Computed values

Calculations on orthorhombic Sn2GePb5 (Cmm2, orthorhombic) with HSE03 yield a volume of 38 Å³ per atom. Calculations on tetragonal WCo3Al2 (P4/mmm, tetragonal) (-0.75% biaxial strain in the (001) plane) with PET-OMat-S (machine-learned potential) yield a volume of 12 Å³ per atom.